Simulation summary

compound; space group; system; theory; remark; result
3C-carborundum; F-43m; Fe substituting for C (Fe_C), charge +1, 1 unpaired electron, Fe relaxed off the site, like an interstitial beside a vacancy, no free-carrier scattering; r2SCAN + T-matrix and Boltzmann transport; "this method missed its lab check on dopants that give free carriers; the defect's scattering is probably a little low; leaves out scattering by the defect's spin or reorientation; may not be converged in the phonon mesh"; "critical defect concentration for a 10% drop in κL at 300 K 1.7e+18 cm^-3; critical defect concentration for a 50% drop in κL at 300 K 3.6e+19 cm^-3"
beta-Ga2O3; C2/m; Ti on Ga's site, octahedral Ga site, charge +1, no free-carrier scattering, averaged over directions; r2SCAN + T-matrix and Boltzmann transport; "this method missed its lab check on dopants that give free carriers; the defect's scattering is probably a little low; the change in the bonds probably reaches beyond the atoms calculated"; critical defect concentration for a 10% drop in κL at 300 K 2.6e+20 cm^-3